Simulation summary

Compound	Symmetry	Case	Theory	Remark	Result	expt.
In5AlAs4P2	Pmm2	Zn_{In} center (site 2 of 3), sublattice concentration 1/10	MACE-MPA-0 (machine-learned potential)	-	substitutional energy 0.12 eV	-
Hf2P2S	P-3m1	neutral Vac_{S} center, 30-site supercell	PBE	-	mean outward NN displacement Δr around the defect 0.173 Å; largest displacement magnitude among host-lattice atoms 0.266 Å	-
SrAg4CdO4	C2	neutral Ag vacancy (site 2 of 2), 30-atom cell, from the pure elements	RPBE	doubtful: it includes the strain energy of another functional's geometry	ΔEf 0.54 eV	-
ordered In0.75Ga0.25N	R3m	neutral Vac_{N} center (site 1 of 4), 32-atom cell, chemical potentials of the pure elements	PBEsol	-	ΔEf 1.33 eV	-
ordered Ga0.6Al0.4N	Cm	neutral Vac_{Ga} center (site 1 of 3), 30-site supercell	PBEsol	-	mean outward NN displacement Δr around the defect 0.178 Å; largest displacement magnitude among host-lattice atoms 0.194 Å	-
Hf2ZrSe6	R-3	neutral Vac_{Hf} center, 36-site supercell	HSE03	doubtful: the step to a band edge, which was taken from another method's bands, may not hold here	calculated largest Eg near the Fermi energy 0.700 eV; calculated gap between the highest occupied and lowest unoccupied levels 0.000 eV	-
PbMg5Te2Se4	Cm	-	r²SCAN	-	ΔHf -1.13 eV/atom	-
Mg2Cd2SSeTe2	Pmm2	-	HSE03	doubtful: it includes the strain energy of another functional's geometry	E_mix (ref. Cd4SSeTe2 and Mg4SSeTe2, both Pmm2) -0.542 meV atom⁻¹	-
Bi3SbS2Te4	Cm	neutral Te_{Bi} center (site 1 of 3), 30-site supercell	r²SCAN+D3(BJ)	doubtful	net spin magnetic moment per cell 0.334 μ_B; largest local spin magnetic moment μ_spin 0.084 μ_B	-
B2 FeRh (110) surface	Pm-3m	slab thickness = 12.6 Å	WC	-	electronic density of states near the Fermi level (within about 0.2 eV) 0.943 states/eV per atom; DOS spin polarization near EF -61.71 %; largest local spin magnetic moment μ_spin 3.199 μ_B	-
ordered Ge1.5Si1.5N4	R-3m	In_{Si} center, sublattice concentration 1/6	PBE	doubtful: it includes the strain energy of another functional's geometry	substitutional energy 6.08 eV	-
CuAlH4 (100) surface	Cmmm	slab thickness = 5.9 Å	WC	-	ionization potential 4.77 eV	-
hcp Ag (0001) surface	-	slab thickness = 18.8 Å	PBEsol	-	electronic density of states near the Fermi level (within about 0.2 eV) 0.289 states/eV per atom	-
Ti4TaNb2Al9	Pmmm	-	MACE-MPA-0 (machine-learned potential)	-	average volume per atom 16.2 Å³/atom	-
rock-salt PbS (110) surface	-	slab thickness = 8.3 Å	HSEsol	-	ionization potential 5.10 eV	PbS (Fm-3m): ionisation energy = 5 eV (photoemission threshold)
Sc2InGaN4	Pmm2	-	mBJ	doubtful	directionally averaged hole effective mass (harmonic mean) 0.658 m0	-
CoCuAl2 (010) surface	Cmmm	slab thickness = 9.8 Å	LDA	-	work function Φ 4.74 eV	-
rutile-type SiO2	-	Al_{Si} center, sublattice concentration 1/16	PBE	-	substitutional energy 0.69 eV	-
CoNi (10-10) surface	R-3m	slab thickness = 3.5 Å	PBEsol	-	work function Φ 4.78 eV	-
rock-salt PbSe	Fm-3m	(001) surface, 15.4 Å film	PBE	-	electron affinity (EA) 3.87 eV	PbSe (Fm-3m): electron affinity = 4.2 eV
Be2CdZnTe3Se	Cm	-	PBEsol	-	mean nearest-neighbour (NN) distance of tellurium for a coordination number of 2 2.481 Å; mean nearest-neighbour (NN) distance of selenium for a coordination number of 2 2.224 Å	-
VSnS2Se2	Pm	two-dimensional (2D) nanosheet, 1L	LDA	doubtful: differences from other cells or methods may come from unequal k-meshes, smearings or other settings	magnetic moment per atom 0.08 μB per atom	-
Hf2TiN3 (10-10) surface	P-3m1	slab thickness = 10.8 Å	PBE	doubtful: it includes the strain energy of another functional's geometry	surface formation energy 2.68 J/m²	-
Th2Cu (101) surface	I4/mcm	slab thickness = 11.1 Å	PBEsol	-	surface formation energy 1.43 J/m²	-